{"compound": "brucite (MgH2O2)", "system": "isolated sheet, 3-layer", "method": "PBE+rVV10L", "theoretical direct gap Eg,dir [eV]": 3.328}
{"compound": "AlB3N3P", "space_group": "Cm", "method": "vdW-DF-C09", "remark": "doubtful: it includes the strain energy of another functional's geometry", "formation energy per atom [eV per atom]": -0.86}
{"compound": "KNaGeF6", "space_group": "#216", "system": "oxygen-on-fluorine substitution (O(F)), dopant: O, 16.7%", "method": "r2SCAN", "theoretical largest energy gap near the Fermi level [eV]": 3.051, "theoretical occupied-unoccupied gap [eV]": 1.934}
{"compound": "InGaZnO4", "space_group": "R3m", "system": "(11-20) surface, 5.0 Å film", "method": "PBEsol", "IP [eV]": 5.86}
{"compound": "SnGe5Si2", "space_group": "P3m1", "system": "Sb substituting for Sn, 1 in 4", "method": "PBE", "ΔE_sub [eV]": 0.45}
{"compound": "NbS2", "system": "neutral S vacancy in a sheet, 36-atom cell, S-rich", "method": "r2SCAN", "energy of formation [eV]": 1.66}
{"compound": "BeZn2S2Te (010) surface", "space_group": "#44", "system": "5.9 Å thick film", "method": "r2SCAN", "IP [eV]": 5.07}
{"compound": "CuInPI (11-20) surface", "space_group": "#160", "system": "6.2 Å thick film", "method": "MACE-MPA-0 (machine-learned potential)", "γ_surf [J/m²]": 0.31}
{"compound": "Ni", "system": "(0001) thin film, about 10 Å thick, with gold in place of the outermost nickel", "method": "r2SCAN", "magnetic moment [μ_B/atom]": 0.42}
{"compound": "TaTiO4", "space_group": "Cmmm", "system": "(010) surface, 6.8 Å film", "method": "PBE", "γ_surf [J/m²]": 0.40}
{"compound": "ordered NiGe0.5Si0.5", "space_group": "#11", "method": "rev-vdW-DF2", "remark": "doubtful: it includes the strain energy of another functional's geometry", "formation energy per atom [eV per atom]": -0.41}
{"compound": "LuYO3", "space_group": "#12", "method": "r2SCAN", "hole conductivity effective mass (directional harmonic mean) [m0]": 0.965}
{"compound": "LaPd2Ge2", "space_group": "#139", "system": "strontium-on-lanthanum substitution (Sr(La)), 1 out of 5", "method": "LAK", "remark": "doubtful: it includes the strain energy of another functional's geometry", "ΔE_sub [eV]": 0.93}
{"compound": "Li6CaCl8", "space_group": "#225", "system": "cadmium-on-lithium substitution (Cd(Li)), 1 out of 12", "method": "LDA", "remark": "doubtful", "total spin magnetic moment of the cell [Bohr magnetons]": 0.013, "maximum local spin moment [Bohr magnetons]": 0.005}
{"compound": "TaN (10-10) surface", "space_group": "#189", "system": "7.5 Å thick film", "method": "PBEsol", "γ_surf [J/m²]": 2.99}
{"compound": "PtNi4 (100) surface", "space_group": "#12", "system": "3.6 Å thick film", "method": "MACE-MPA-0 (machine-learned potential)", "γ_surf [J/m²]": 1.91}